Computed values

- CH3NH2* dissociation to CH3NH* + H* on Si-terminated IrSi(011) (cell axes ordered b < a < c): harmonic transition-state theory on r²SCAN+rVV10//rev-vdW-DF2 (remark: the same calculation in rev-vdW-DF2 missed its lab check on barriers) log10(kf/s⁻¹) at 200 °C 6.4, log10(kf/s⁻¹) at 300 °C 7.5, log10(kf/s⁻¹) at 400 °C 8.3, log10 of the reverse rate constant in s⁻¹ at 300 °C, per site at unit coverages 5.9, log10 of the reactive uptake coefficient per gas-surface collision at T = 300 °C 0.0
- a-GaZnO (Ga:Zn = 5:1), O atom (neighbours Ga at 1.90 Å (which has 4 O), Ga at 1.92 Å (4 O), Zn at 2.01 Å (4 O); 2.64 Å from the defect) at an O vacancy (charge +1; the missing O was bonded to 3 Ga; nearest metals Ga at 1.7 Å, Ga at 1.7 Å, Ga at 1.9 Å, Ga at 3.2 Å and Zn at 3.3 Å): LAK on r²SCAN geometries (remark: not checked against measurements; a learned potential made the glass; this form is never the stable one in HSE06) ¹⁷O isotropic hyperfine coupling constant -183 MHz, principal value of A(¹⁷O) with the smallest magnitude -167 MHz, intermediate-magnitude principal value of the ¹⁷O hyperfine tensor -168 MHz, ¹⁷O hyperfine principal value (largest in magnitude) -213 MHz
- the gas-phase dissociative electron attachment e⁻ + Mo(CO)(N2) → Mo(N2)⁻ + CO: CCSD(T)//ωB97X-D3(BJ) (remark: not checked against measurements; a ground state's spin is unsure) thermochemical threshold Eth(0 K) 0.30 eV
- BH3/monoclinic ZrO2(-111) adsorption system, bare surface, molecularly adsorbed at 0.75 per nm²: r²SCAN+rVV10 (remark: not checked against measurements) adsorption energy using one-half the total energy of free B2H6 as the zero -1.32 eV